Computed values

crystal & system & functional & remark & result \\
\hline
(100) germanium substrate, originally bare with buckled dimers in a p(2×2) pattern, that has taken up 1.6 × 10¹⁴ F atoms cm⁻² & recoil ejection of F from the surface, primary knock-on atom F in the topmost position, 1 F–Ge bond to the slab, directed along the normal toward vacuum, 1.28 nm² cell, 0 K & r2SCAN molecular dynamics & not checked against measurements & outward kinetic energy left to the F once it has escaped (estimated after a recoil of 5.173 eV) 0.14 eV; outward kinetic energy left to the F once it has escaped (estimated after a recoil of 7.019 eV) 2.08 eV \\
reconstructed amorphous InGaZnO4 with OH, plus 5.2 HF per nm² & recoil ejection of F from the surface, outward normal impulse on the fluorine atom, bound to 1 surface zinc atom and recessed 0.69 Å from the highest atom, 1.16 nm² simulation cell at 0 K & r2SCAN molecular dynamics & not checked against measurements; the fragment may still share charge with the slab where its flight was stopped; a learned potential made the glass & outward kinetic energy left to the F once it has escaped (estimated after a recoil of 6.383 eV) 0.15 eV \\